Simulation summary

| Crystal | Space group | Method | Result |
|---|---|---|---|
| Zr4Mo2Ga3C3 | C2/c | DFT (r2SCAN) | n(Ga 4p) per atom summed over filled states 2.2; EF-referenced center of mass of the occupied Ga 4p partial DOS -2.92 eV; n(C 2p) per atom summed over filled states 3.2; EF-referenced center of mass of the occupied C 2p partial DOS -4.24 eV |
| Pd4SnSb | Pnma | DFT (r2SCAN) | n(Pd 4d) per atom summed over filled states 9.4; EF-referenced center of mass of the occupied Pd 4d partial DOS -3.26 eV; n(Sn 5s) per atom summed over filled states 1.4; EF-referenced center of mass of the occupied Sn 5s partial DOS -8.17 eV; n(Sn 5p) per atom summed over filled states 2.6; EF-referenced center of mass of the occupied Sn 5p partial DOS -3.99 eV |
| Nb2Ru5GaSi2 | P4/mbm | DFT (r2SCAN) | n(Nb 4d) per atom summed over filled states 4.0; EF-referenced center of mass of the occupied Nb 4d partial DOS -2.73 eV; n(Ru 4d) per atom summed over filled states 7.4; EF-referenced center of mass of the occupied Ru 4d partial DOS -3.05 eV; n(Ga 4s) per atom summed over filled states 1.0; EF-referenced center of mass of the occupied Ga 4s partial DOS -7.56 eV |
| NaLaSiO4 | Pnma | DFT (r2SCAN) | n(O 2p) per atom summed over filled states 5.0; mean energy of the filled oxygen 2p states measured from the valence band edge -1.97 eV |